r2SCAN run on InSnF3 [P-3] finished: hole mass in the heaviest direction = 5.46 mₑ, holes' distance to the next band at their edge = 0.18 eV, electrons' least distance to the next band, among the states near their edge = 0.41 eV, holes' least distance to the next band, among the states near their edge = 0.02 eV, distance from the electrons' edge to the other spin's = 0.00 eV, distance from the holes' edge to the other spin's = 0.00 eV
r²SCAN+rVV10 run on TaCdAsO6 [P312, trigonal] finished: hole mass in the heaviest direction = 3.38 mₑ, holes' distance to the next band at their edge = 0.33 eV, electrons' least distance to the next band, among the states near their edge = 2.16 eV, holes' least distance to the next band, among the states near their edge = 0.23 eV
r2SCAN run on BeWO4 [I-4] finished: hole mass in the heaviest direction = 3.89 mₑ, holes' distance to the next band at their edge = 0.00 eV, electrons' least distance to the next band, among the states near their edge = 0.27 eV, holes' least distance to the next band, among the states near their edge = 0.00 eV
r²SCAN+rVV10 run on AsClF4 [Imm2] finished: hole mass in the heaviest direction = 40.56 mₑ, holes' distance to the next band at their edge = 0.52 eV, electrons' least distance to the next band, among the states near their edge = 3.95 eV, holes' least distance to the next band, among the states near their edge = 0.22 eV
r²SCAN+rVV10 run on NaCaBiCl6 [P312] finished: hole mass in the heaviest direction = 1.27 mₑ, holes' distance to the next band at their edge = 0.63 eV, electrons' least distance to the next band, among the states near their edge = 0.11 eV, holes' least distance to the next band, among the states near their edge = 0.54 eV
r2SCAN run on PbGeO3 [R-3, rhombohedral] finished: hole mass in the heaviest direction = 1.42 mₑ, holes' distance to the next band at their edge = 0.93 eV, electrons' least distance to the next band, among the states near their edge = 0.79 eV, holes' least distance to the next band, among the states near their edge = 0.75 eV, distance from the electrons' edge to the other spin's = 0.00 eV, distance from the holes' edge to the other spin's = 0.00 eV
r²SCAN+rVV10 run on SnRb2Cl6 [Fm-3m, cubic] finished: hole mass in the heaviest direction = 2.01 mₑ, holes' distance to the next band at their edge = 0.00 eV, electrons' least distance to the next band, among the states near their edge = 3.54 eV, holes' least distance to the next band, among the states near their edge = 0.00 eV
r²SCAN+rVV10 run on CdBiLiCl6 [P312, trigonal] finished: hole mass in the heaviest direction = 2.37 mₑ, holes' distance to the next band at their edge = 0.62 eV, electrons' least distance to the next band, among the states near their edge = 0.92 eV, holes' least distance to the next band, among the states near their edge = 0.43 eV
r²SCAN+rVV10 run on HgThAs2O8 [I-4, tetragonal] finished: hole mass in the heaviest direction = 4.40 mₑ, holes' distance to the next band at their edge = 0.29 eV, electrons' least distance to the next band, among the states near their edge = 2.79 eV, holes' least distance to the next band, among the states near their edge = 0.00 eV
r2SCAN run on Sr2HgBr6 [R-3] finished: hole mass in the heaviest direction = 7.43 mₑ, holes' distance to the next band at their edge = 0.07 eV, electrons' least distance to the next band, among the states near their edge = 3.10 eV, holes' least distance to the next band, among the states near their edge = 0.00 eV, distance from the electrons' edge to the other spin's = 0.00 eV, distance from the holes' edge to the other spin's = 0.00 eV